Simulation summary

We ran hybrid DFT (HSE06) on F on O's site next to Ti on Hf's site in HfO2 (Pca21) (in its lowest form at each charge) (remark: the supercell may bias an open shell's anisotropy; not checked against measurements) and found that its defect level E(0/-1) − E_v, hydrostatic strain with ΔV/V₀ = -1.5% is 4.971 eV, its defect level E(0/-1) − E_v, hydrostatic strain with ΔV/V₀ = +1.5% is 4.816 eV, its (0/-1) charge transition level above the VBM at -2% biaxial strain in the (001) plane is 4.989 eV, its (0/-1) charge transition level above the VBM at +2% biaxial strain in the (001) plane is 4.824 eV, its ε(0/-1) − E_VBM under [100] uniaxial stress at -1% strain is 4.882 eV and its ε(0/-1) − E_VBM under [100] uniaxial stress at +1% strain is 4.894 eV.
When a single F adatom on W(110) is calculated with r²SCAN+rVV10, the d_TS(ad–W), shortest, lowest-barrier hop is 2.10 Å, the height h at the TS of the most favorable hop, above the top atom of the clean surface is 1.58 Å, the QTAIM (Bader) charge at the saddle point of the lowest-barrier hop is -0.74 e and the absolute Hirshfeld spin moment of the adatom at the saddle point of the easiest hop is 0.00 Bohr magnetons.
When a Si atom (in SiH; bonded to H, and to 3 Ir of the surface) of reacted SiH2I2 (split into SiH (on Ir), H (on Ir) and 2 × I (on Ir)) on uncovered (111) face of iridium (adsorbed at a surface density of 0.98 × 10¹⁴ per cm²) is calculated with RPBE ΔSCF on r²SCAN+rVV10 geometries (remark: its lab check passed, but had no case like this; other products may be lower), the Si 2p3/2 XPS peak position on a Fermi-referenced binding-energy scale calibrated with one measured line is 99.61 eV.
We ran DFT (r2SCAN) on fluorine interstitial at the coincident-site interface joining the tetragonal polymorph of MoSi2(110) to the N-terminated TiN(111) face (preferred interstitial site, one solute in every 0.71 nm², 4:9 surface cells coincident, 0.1° twist, TiN lattice strained by 0.9% and 0.6%) (remark: not checked against measurements; an idealized interface, with no sites tried inside the TiN) and found that its ΔE for moving the solute from an interstitial site in bulk MoSi2 to the segregation site (negative = downhill) is -5.35 eV.
When an N atom (bonded to 2 C and Zr, and to In of the surface) of intact adsorbed Zr(NMe2)4 on bare a-InGaZnO4 (adsorbed at a surface density of 0.86 × 10¹⁴ per cm²) is calculated with r²SCAN ΔSCF on r²SCAN+rVV10 geometries (remark: not checked against measurements; one small patch, and a learned potential made the glass; partly dissociated, with a bond stretched by over 18%), the N 1s binding energy shift with respect to N bound to 2 C and one Zr in gas-phase TDMAZr is 0.97 eV, the ΔE_B(N 1s), initial-state part (vs. N bound to 2 C and Zr in gas-phase Zr(NMe2)4) is 2.07 eV and the final-state (screening) part of the N 1s shift (relative to N bonded to 2 C and Zr in gaseous Zr(NMe2)4) is -1.10 eV.
We ran rev-vdW-DF2 on the band of the wag of CH2 bonded to C and N (3 modes per cell) at the reacting site after the step Si-H* + Hf(NEtMe)4 → Si-Hf(NEtMe)3* + HNEtMe on Si(111), with one H on each top Si atom (1.2 nm² cell) (remark: the product may have lower forms) and found that its ω_harm (intensity-weighted mean) is 1325 cm⁻¹.
We ran DFT-LDA on the polar o-phase of Hf0.5Zr0.5O2 (space group Pca2_1) doped with W at 12.5% of cation sites and charge-balanced by vacancies on 6.25% of cation sites (fully relaxed Zr14Hf12W4O64 supercell, one special quasi-random structure) (remark: not checked against measurements) and found that its average high-frequency dielectric constant ε_∞ is 5.41.
We ran ωB97M-V//ωB97X-D3(BJ) on the unimolecular decomposition of WF5(OH)(g) to WF4(OH)(g) and F(g) (remark: not checked against measurements) and found that its dissociation energy at 0 K is 4.68 eV.
We ran rev-vdW-DF2 on the band of the bend of OH bonded to Si (mixed with the Si-O stretch of OH bonded to Si; the higher in wavenumber of 2 such; 4 modes per cell) at the reacting site after the step Hf-O-H* + HfCl4 → Hf-O-HfCl3* + HCl (earlier: HfCl4 binds at O-H and loses Cl as HCl, then H2O replaces the grafted group's Cl with OH, releasing HCl (three times)) on α-cristobalite SiO2(101) surface with 4.9 single silanol groups per nm² (1.6 nm² surface cell) (remark: not checked against measurements; the product may have lower forms) and found that its IR intensity per cell from the dynamic dipole normal to the surface is 150 km/mol.
When BF2 on Mo(321) is calculated with optB88-vdW//rev-vdW-DF2 (remark: the same calculation in rev-vdW-DF2 missed its lab check), the formation energy relative to HF(g), BH3(g) and H2(g) is -3.57 eV.
When one Kr atom on free-standing monolayer h-BN with a triangular nine-atom hole (six B and three N) whose 9 rim atoms each carry one H (in the van der Waals well) is calculated with r²SCAN+rVV10, the total m_spin is 0.00 Bohr magnetons.
We ran rev-vdW-DF2//r²SCAN+rVV10 on H2O adsorbed on a full inhibitor layer of hexafluoroacetylacetone (enol) (bound by Hhfac → C5HO2F6* + ½ H2; 2.7 per nm²) on clean (111) facet of Cu (surface cell area 1.48 nm²) (remark: r2SCAN+rVV10 missed its lab check on layers' densities and losses; includes a rearrangement of the surface) and found that its molecular ΔE_ads (negative for binding) is -0.49 eV.
When CrB-type HfAl is calculated with DFT (PBEsol) (remark: not checked against measurements), the electron-phonon coupling constant λ is 0.461, the transport electron-phonon coupling constant λ_tr along a is 0.598, the transport e-ph coupling strength in the b direction, λ_tr,b is 0.495, the λ_tr along the c axis is 0.480 and the ω_log is 12.6 meV.
When a silicon substitutional on zirconium (Si_Zr) in m-ZrO2 (net spin moment: 1 μB for charge +1, 0 μB for charge 0, metastable defect configuration for charge +1) is calculated with hybrid DFT (HSE06) (remark: the host also self-traps holes; such energies were too low in their lab check), the vertical photoionisation energy for hole release from charge state +1 is 2.29 eV.
When the Zn–Zn pair (neutral atoms, isolated) (lowest unrestricted SCF solution located) is calculated with scalar-relativistic PBE0 (remark: unlike r2SCAN's), the excess of α over β electrons at an interatomic distance of 0.45 Å is 0.00 and the excess of α over β electrons at an interatomic distance of 1.4 Å is 0.00.
We ran HSE06 on r²SCAN geometries on an O atom (bonded to 1 In, 1 Ga and 2 Zn; 3.45 Å from the defect) at interstitial H (charge -1; as a hydroxyl; nearest metals Zn at 2.4 Å, Zn at 2.4 Å, Zn at 2.6 Å, In at 2.6 Å and In at 2.7 Å) in a-InGaZnO (In:Ga:Zn = 3:1:2) (remark: such values missed their lab check; a learned potential made the glass; it may ionize in a larger cell; metals trap two of the electrons, and in HSE06 such forms are almost never as stable as charge +1) and found that its ¹⁷O quadrupole coupling constant (C_Q) is 2.20 MHz.